Formula & Space group & Case & experimental value & Theory & Remark & Result \\
\hline
ordered YSc$_{0.5}$In$_{0.5}$N$_{2}$ & Pmmm & - & - & DFT (PBE) & - & unit-cell parameter a 3.388 angstrom; lattice parameter b 4.752 angstrom; cell parameter along the c axis 6.756 angstrom \\
titanium chromium carbide (TiCrC$_{2}$) & R$\bar{3}$m & (11$\bar{2}$0) facet, 7.3 Å film & - & MACE-MPA-0 (machine-learned potential) & - & surface energy per unit area 2.71 J/m² \\
molybdenum telluride (MoTe$_{2}$) & - & As$_{\mathrm{Te}}$ center in a sheet, 12.5% As & - & HSE06 hybrid DFT & - & computed HOMO-LUMO energy gap ΔE$_{HL}$ 0.449 eV; maximum local spin moment 0.259 μB \\
ordered ZnSe$_{0.8}$Te$_{0.2}$ & R3m & - & - & PET-OMat-S (machine-learned potential) & without LO-TO splitting & highest Γ-point phonon frequency 227 cm^-1 \\
rutile VO$_{2}$ & P4$_{2}$/mnm & (100) facet, 9.1 Å film & VO2 (P21/c): work function 4.81 eV & DFT (PBEsol) & - & work function 5.73 eV \\
γ-Ge$_{3}$N$_{4}$ & Fd$\bar{3}$m & - & - & r2SCAN meta-GGA & - & computed E$_{g}$ 2.68 eV \\
Sr3ZrTiRuO9 & P3m1 & La substituting for Sr (site 2 of 3), 11.1% La & - & DFT (PBEsol) & doubtful: the cell's symmetry or starting geometry may have kept it from a lower structure & average bond length at the dopant site (12 nearest neighbors) 2.761 angstrom \\
SnWS$_{2}$Te$_{2}$ & Imm2 & (110) facet, 16.1 Å film & - & DFT (PBEsol) & - & average nearest-neighbour interatomic distance 2.523 angstrom; height difference between the highest and lowest nuclei in the film 14.47 angstrom; minimum interatomic distance 2.255 angstrom \\